Simulation summary

formula	space group	system	method	remark	result
Si2ON2	Cmc2_1	substitutional Co impurity at the Si site	DD-RSH-CAM	this method missed its lab check on levels	emission width at 300 K (hole capture at charge -2) 0.76 eV
ferroelectric LiNbO3	-	Ni interstitial defect	HSE	a lower state may be missing; a charge may not be stable; this method missed its lab check on levels	emission width at 300 K (electron capture at charge +3) 0.78 eV
ZnSe	-	substitutional Ag impurity at the Zn site	HSE	-	emission width at 300 K (electron capture at charge 0) 0.23 eV
anatase TiO2	-	substitutional Ru impurity at the Ti site	DD-RSH-CAM	-	emission width at 300 K (hole capture at charge 0) 0.67 eV